## amorphous HfO2 with 6.7 OH per nm², (cyclopentadienyl)tris(dimethylamido)hafnium adsorbed on a full inhibitor layer of hexafluoroacetylacetone (enol) (bound by Hhfac + OH* → C5HO2F6* + H2O; 2.5 per nm²), 1.19 nm² cell
rev-vdW-DF2//r²SCAN+rVV10 results
remark: not checked against measurements; one patch of a glass that a learned potential made
adsorption energy for molecular (undissociated) adsorption, negative if favorable: -0.61 eV

## W(110) (clean surface), bis(ethylcyclopentadienyl)ruthenium adsorbed on a full inhibitor layer of (dimethylamino)trimethylsilane (bound by SiMe3(NMe2) → SiC5H14N* + ½ H2; 2.0 per nm²), supercell area of 1.48 nm²
optB88-vdW//r²SCAN+rVV10 results
remark: not checked against measurements
adsorption energy for molecular (undissociated) adsorption, negative if favorable: -0.87 eV

## amorphous SiO₂ surface bearing 4.1 OH groups per nm², bis(ethylcyclopentadienyl)ruthenium adsorbed on a full inhibitor layer of (3-aminopropyl)triethoxysilane (bound by APTES + H* → SiC7H18NO2* + C2H6O; 1.4 per nm²), less one molecule per cell,, supercell area of 1.45 nm²
ωB97M-V//r²SCAN+rVV10 results
remark: not checked against measurements; one patch of a glass that a learned potential made; the slab has a lower form
adsorption energy for molecular (undissociated) adsorption, negative if favorable: -1.30 eV

## Ru(0001) (clean surface), (ethylcyclopentadienyl)(pyrrolyl)ruthenium adsorbed on a full inhibitor layer of (dimethylamino)trimethylsilane (bound by SiMe3(NMe2) → SiC5H14N* + ½ H2; 1.9 per nm²), less one molecule per cell,, supercell area of 1.57 nm²
r²SCAN+rVV10 results
remark: not checked against measurements
adsorption energy for molecular (undissociated) adsorption, negative if favorable: -2.25 eV